Computed values

formula & case & functional & remark & result \\
\hline
amorphous Al2O3 with 7.2 OH per nm² & reaction OH* + MeSO3H → O3SMe* + H2O (MeSO3H = methanesulfonic acid), 1.11 nm² cell, gas at 10 Pa & transition-state theory on r2SCAN+rVV10 & this method missed its lab check on sticking probabilities; an upper limit; no saddle was found; one patch of a glass that a learned potential made; the slab has a lower form; with estimated vibrations & log10 of the net rate per site in s⁻¹ at 150 °C, for this reaction in the absence of competing ones 4.4; log10 of the net rate per site in s⁻¹ at 250 °C, for this reaction in the absence of competing ones 4.4; log10 of the net rate per site in s⁻¹ at 350 °C, for this reaction in the absence of competing ones 4.3; log10 of the net rate per site in s⁻¹ at 450 °C, for this reaction in the absence of competing ones 4.2 \\
amorphous HfO$_{2}$ surface bearing 6.7 OH groups per nm² & reaction MoCl5 → MoCl4* + Cl* at a full inhibitor layer of acetic acid (bound by AcOH + OH* → C2H3O2* + H2O; 6.7 per nm²), 1.19 nm² surface unit cell, gas-phase pressure of 10 Pa & transition-state theory on rev-vdW-DF2//r2SCAN+rVV10 & not checked against measurements; from a constrained structure, not a true saddle; one patch of a glass that a learned potential made; the final products' energy is unknown; with estimated vibrations & log10 of the net rate per site in s⁻¹ at 250 °C, for this reaction in the absence of competing ones -39.5; log10 of the net rate per site in s⁻¹ at 400 °C, for this reaction in the absence of competing ones -31.2; log10 of the net rate per site in s⁻¹ at 550 °C, for this reaction in the absence of competing ones -25.9 \\